We ran r2SCAN+rVV10 on r2SCAN geometries on the recoil ejection of F from the surface of Si(100)-(2×1), with one H on each dimer atom, then modified (H replaced by F: 3.4 per nm²) (kick along the outward normal to the F atom, which has 1 F-Si bond to the surface and is outermost, 1.18 nm² cell at 0 K) (remark: the same calculation in r2SCAN missed its lab check on differences between elements' cohesive energies) and found that its energy required to fully detach neutral F without re-optimisation of any atomic positions is 5.84 eV.
When the recoil ejection of Cl from the surface of Si₀.₅Ge₀.₅(100)(2×1) with one H at each end of every dimer, after taking up 1.6 × 10¹⁴ HCl/cm² (kick along the outward normal to the Cl atom, which has 1 Cl-Si bond to the surface and is outermost, 1.22 nm² cell at 0 K) is calculated with PBEsol on r2SCAN geometries (remark: not checked against measurements), the energy required to fully detach neutral Cl without re-optimisation of any atomic positions is 4.41 eV.
We ran r2SCAN+rVV10 on r2SCAN geometries on the recoil ejection of Si(OH)2 from the surface of α-quartz SiO2(0001) with 9.7 geminal silanols per nm² (kick along the outward normal to the group Si(OH)2 as a whole, which has 2 Si-O bonds to the surface and whose Si lies 1.00 Å below the highest atom, 1.44 nm² cell at 0 K) (remark: not checked against measurements) and found that its rigid separation energy of neutral Si(OH)₂ from the surface (no atoms relaxed) is 12.28 eV.
When the recoil ejection of O from the surface of initially bare TiN(100), then modified (N replaced by 2 O: 1.4 per nm²) (kick along the outward normal to the O atom, which has 1 O-Ti bond to the surface and is outermost, 0.71 nm² cell at 0 K) is calculated with PBEsol on r2SCAN geometries (remark: not checked against measurements), the energy required to fully detach neutral O without re-optimisation of any atomic positions is 8.03 eV.
When the recoil ejection of Si from the surface of NH₂/NH-terminated amorphous Si₃N₄ after structural rearrangement (kick along the outward normal to the Si atom, which has 4 Si-N bonds to the surface and lies 3.29 Å below the highest atom, 1.16 nm² cell at 0 K) is calculated with r2SCAN (remark: not checked against measurements; a learned potential made the glass), the energy required to fully detach neutral Si without re-optimisation of any atomic positions is 14.75 eV.
When the recoil ejection of Cl from the surface of chlorinated monoclinic HfO2(-111), with 2.3 terminal Cl and 6.9 bridging Cl per nm² (kick along the outward normal to the Cl atom, which has 2 Cl-Hf bonds to the surface and lies 0.69 Å below the highest atom, 1.31 nm² cell at 0 K) is calculated with r2SCAN (remark: not checked against measurements), the energy required to fully detach neutral Cl without re-optimisation of any atomic positions is 5.35 eV.